DFT results

| formula | functional | remark | result |
|---|---|---|---|
| gas-phase reaction HfF2(OH)2 → HfF(OH)2 + F | ωB97M-V//PBE0-D3(BJ) | not checked against measurements | bond dissociation enthalpy at 298 K 665.8 kJ/mol; G(products) − G(reactants) at 298 K and 1 bar 626 kJ/mol; G(products) − G(reactants) at 500 K and 1 bar 599 kJ/mol; G(products) − G(reactants) at 700 K and 1 bar 573 kJ/mol |
| gas-phase reaction MoCl(OH)4 → Mo(OH)4 + Cl | r2SCAN-D4//PBE0-D3(BJ) | - | bond dissociation enthalpy at 298 K 347.8 kJ/mol |
| the gas-phase reaction MnCp(CO)2(NH3) → MnCp(CO)(NH3) + CO | ωB97M(2)//PBE0-D3(BJ) | this method missed its lab check; far from the other functionals; a ground state's spin is unsure | bond dissociation enthalpy at 298 K 262.1 kJ/mol |
| gas-phase reaction Ni(CO)3(OH2) → Ni(CO)3 + H2O | ωB97M(2)//PBE0-D3(BJ) | this method missed its lab check | bond dissociation enthalpy at 298 K 47.9 kJ/mol |